Within DFT-r2SCAN, a Zn atom (bonded to 4 O; 2.57 Å from the defect) at interstitial H (charge -1; as a hydroxyl; nearest metals Zn at 2.3 Å, Zn at 2.6 Å, Zn at 2.6 Å, In at 2.7 Å and Zn at 2.9 Å) in amorphous InGaZnO4 quenched at 3 K/ps (remark: such values missed their lab check; a learned potential made the glass; metals trap two of the electrons, and in HSE06 such forms are almost never as stable as charge +1; includes a lasting rearrangement of the glass) is found to have a ⁶⁷Zn C_Q of 20.0 MHz and a quadrupole asymmetry parameter η of 0.71. Within DFT-r2SCAN, an additional Cl atom in a-Ti42Si8N50 (one cell, ground-state site, nearby Ti at 2.44, 2.55, 2.62 and 2.75 Å) (remark: a most stable site has a host atom moved to another place, and a lower one may have been missed; a learned potential made the glass) is found to have a Bader atomic charge q(Cl) of -0.81 e, a rough estimate of the partial volume of chlorine of 10.0 Å^3 and a maximum host-atom displacement (N atom) of 2.23 Å. Within r²SCAN-D4//ωB97X-D3(BJ), the gas-phase ion-pair formation e⁻ + GeHMeCl2 → GeMeCl2⁺ + H⁻ + e⁻ (remark: not checked against measurements) is found to have an E_th (thermochemical, 0 K) of 10.33 eV. Within r²SCAN+rVV10, a surface Ru atom (bonded to 9 Ru, and to F of the adsorbate; level with the adsorbate-free surface's top heavy atom; one of 8 alike) beside the adsorbed product of the step WF5* → WF4* + F* (earlier: WF6 dissociates at its bond to F) on pristine Ru(0001) (adsorbate coverage of 0.99 per nm²) (remark: the product may have lower forms) is found to have a smallest bond length d(Ru–Ru) of 2.57 Å, a longest Ru–Ru bond length of 2.72 Å and a surface–adsorbate Ru–F bond length of 2.28 Å. gaseous Pt(CO)3(SMe2) was studied in PBE0-D3(BJ), where its r_min(Pt–C), centre to ligand equals 1.915 Å, its longest platinum-carbon distance from centre to ligand equals 1.925 Å, its d(Pt-S), centre to ligand equals 2.541 Å, its intrinsic atomic orbital charge on the central Pt equals 0.66 e and its Bader charge of the central Pt atom equals 0.25 e. Within LAK on r²SCAN geometries, an O atom (bonded to 3 Ga; 2.41 Å from the defect) at an O vacancy holding one H (charge -1; as H on metal; the missing O was bonded to 3 Ga; nearest metals Ga at 1.6 Å, Ga at 1.8 Å, Ga at 2.1 Å, Ga at 3.4 Å and Ga at 3.4 Å) in amorphous Ga-Zn-O with Ga:Zn = 5:1 (remark: such values missed their lab check; a learned potential made the glass; metals trap two of the electrons, and in HSE06 such forms are almost never as stable as charge +1) is found to have a ¹⁷O quadrupolar coupling constant C_Q of 3.95 MHz. A Zr self-interstitial in zirconium trialuminide (space group Pm-3m, #221) was studied in r²SCAN + transition-state theory with r²SCAN vibrations (remark: this method missed its lab check on diffusion in compounds), where its log10 D_d (D_d in cm²/s, diffusivity of the defect itself, T = 300 °C) equals -18.4. Within scalar-relativistic r²SCAN, an isolated pair of neutral Pd and Sn atoms (lowest electronic state found, spin-unrestricted) is found to have an expectation value of S² at a separation of 0.8 Å of 2.01, an expectation value of S² at a separation of 0.9 Å of 2.01, an expectation value of S² at a separation of 1 Å of 2.01, an expectation value of S² at a separation of 1.1 Å of 2.02, an expectation value of S² at a separation of 1.2 Å of 2.04 and an expectation value of S² at a separation of 1.3 Å of 2.05. A surface Al atom (bonded to 6 Ni and 4 Al, and to O of the adsorbate; level with the adsorbate-free surface's top heavy atom; one of 2 alike) beside intact adsorbed OH on pristine NiAl(110) (adsorbate coverage of 1.08 per nm²) was studied in RPBE ΔSCF on r²SCAN+rVV10 geometries (remark: its lab check passed, but had no case like this; its calibration, in a metal, may not carry over), where its binding energy of the Al 2p3/2 photoemission line (zero at the Fermi level, calibrated using one measured line) equals 72.94 eV. Ti on Si's site next to a vacancy of Si in 4H-SiC (space group P63mc) (4H polytype, charge -3, spin 1/2, on the hexagonal site of Si and the quasi-cubic site of Si, about C1 symmetry, nucleus: C with 3 Si at 1.80 to 1.82 Å, 3.37 Å from the atom with the most spin) was studied in r²SCAN on HSE06 geometries, where its Voronoi spin population of the atom equals 0.070 electrons. Within HSE06 on r²SCAN geometries, InGaZnO4 in the R3m structure with 11.1% W occupancy of the Zn positions (dopant density 1.4×10²¹ cm⁻³) (Ga and Zn ordered into separate layers, periodic C_1h impurity centers in the neutral charge state, lattice vectors from r2SCAN before doping, SOC off) (remark: not checked against measurements) is found to have a height of the Fermi level above the conduction band bottom in the undoped crystal with the same free-electron density and a uniform neutralising background of 2.001 eV. the reaction Ta(N(CH3)2)3(NH2)* → Ta(HN(CH3)2)(N(CH3)2)2(NH)* on N-terminated ε-TaN(10-11) was studied in optB88-vdW//rev-vdW-DF2 (remark: the same calculation in rev-vdW-DF2 missed its lab check), where its energy barrier for the surface reaction from the adsorbed initial state equals 1.88 eV. Within B2GP-PLYP-D3(BJ)//ωB97X-D3(BJ), the gas-phase dissociative ionization e⁻ + GeMe2(iPr) → GeMe(iPr)⁺ + CH3 + 2 e⁻ (remark: not checked against measurements) is found to have an E_th (thermochemical, 0 K) of 9.59 eV. Within r²SCAN+rVV10, magnesium and niobium co-doped tetragonal-phase ZrO2 (P42/nmc), at 3.12% and 6.25% of cation sites, respectively (unstressed, disorder represented by a single Zr29Nb2MgO64 quasirandom cell) (remark: not checked against measurements) is found to have an ε_∞ (mean) of 5.12. a free-standing HfO2 slab (parent phase: polar orthorhombic Pca21, orientation: (011), cation layers: 8) (top and bottom surfaces each with 5 adsorbed H2O per 37 Å² cell, polar direction c) was studied in LDA on r²SCAN+rVV10 geometries (remark: not checked against measurements; some molecules are loosely bound and turn easily; sensitive to the arrangement of H), where its E_vac(P+ face) − E_vac(P− face) equals -2.28 eV. The reaction MoCl5 → MoCl4* + Cl* at a full inhibitor layer of diethyl sulfide (bound by Et2S → C2H5S* + C2H5*; 2.7 per nm²), less one molecule per cell, on bare W(110) surface (1.48 nm² surface unit cell) was studied in rev-vdW-DF2//r²SCAN+rVV10 (remark: not checked against measurements; the inhibitors move aside, over an unknown barrier), where its reaction energy to the adsorbed products, relative to the separated reactants equals -5.21 eV. the gas-phase dissociation RhCp(PMe3) → Rh(PMe3) + Cp was studied in PBE0-D3(BJ)//ωB97X-D3(BJ) (remark: not checked against measurements; a ground state's spin is unsure), where its bond dissociation energy (BDE) at 0 K equals 2.94 eV. Within HSE06-D3(BJ)//r²SCAN+rVV10, the etch step (*Si)2(*SiH)SiH + Cl2(g) → (*Si)2SiHCl + *SiHCl (Cl2 breaking the Si-Si dimer bond) on Si(100)-(2×1), with one H on each dimer atom (1.18 nm² cell) (remark: not checked against measurements) is found to have a pre-reaction adsorption energy, negative for a bound state of -0.23 eV and an energy of reaction, separated reactants to product of -3.49 eV. Within ωB97M-V//PBE0-D3(BJ), the gas-phase reaction SiH3(CH2Ph) → SiH2 + toluene is found to have a ΔrH(298 K) of 223.0 kJ mol⁻¹, a Gibbs energy change on reaction at 298 K and 1 bar of 173 kJ mol⁻¹, a Gibbs energy change on reaction at 500 K and 1 bar of 139 kJ mol⁻¹ and a Gibbs energy change on reaction at 700 K and 1 bar of 106 kJ mol⁻¹. Within DFT-r2SCAN, a vacant Al site on the Al-terminated (001) facet of AuAl in the P21/m structure (cut: ideal, termination: lowest energy, cell angle β: 92°) (remark: this method missed its lab check on pure metals' adatoms; its lowest form is 2 × Al vacancy plus Al on Au's site plus Au on Al's site plus Al adatom; a lower form of the defect may exist; may depend on the cell's size; this ideal face wouldn't be stable in equilibrium) is found to have a migration barrier along [010] of 0.86 eV and an E_m along [010] (from the lowest metastable state on the path) of 0.25 eV. Within r²SCAN+rVV10, the 6-cation-layer rutile (P42/mnm) SnO2(101) slab in vacuum (peroxide-type oxygen adsorption on both sides, 1 O per side per 27 Å² cell) (remark: not checked against measurements; the k-mesh can miss a band edge) is found to have an ionisation energy I (mean of top and bottom faces) of 7.63 eV, an electron affinity referenced to the mean vacuum level of the two surfaces of 6.62 eV and a computed band gap E_g (counting any surface states) of 1.01 eV. Within r²SCAN+rVV10, SnS-structured monolayer SnSe (at +4% strain along the armchair axis with the other axis held, uniform polarization reversal at fixed lattice, at the transition state) (remark: not checked against measurements) is found to have a d_min(Sn–Se) for Sn with CN = 5 of 2.67 Å and a longest Sn–Se contact around Sn in 5-fold coordination of 3.45 Å. Within RPBE on rescaled rev-vdW-DF2 geometries, subsurface interstitial C under the Ta(110) surface (1.6 C atoms/nm², most stable site 2.15 to 4.3 Å deep) (remark: the same calculation in rev-vdW-DF2 missed its lab check on pure metals) is found to have a C absorption energy relative to CH4(g) − 2 H2(g) (negative if exothermic) of 0.40 eV and an energy relative to the adsorbed state C* of 0.10 eV. V-O bond breaking by H3PO4(aq) in V2O5 modeled as a VO(OH)2-OVO(OH)2 cluster (plus 3 explicit H2O, etchant conc. 1 M, route beginning with attachment of the incoming group to the metal) was studied in r²SCAN-D4/SMD//B3LYP-D4 (remark: this method missed its lab check; the change with temperature is unreliable; the metal has fewer neighbors than in many solids, so may react far more easily than its film; the metal may hold too few waters; ωB97M-V's barriers on metals are below measured ones; forms with a further bridge, which can be much lower, were left out), where its log10 of the Eyring rate constant per bond (s⁻¹) at 80 °C and 1 M etchant equals 4.4 and its log10 of the Eyring rate constant per bond (s⁻¹) at 160 °C and 1 M etchant equals 3.8.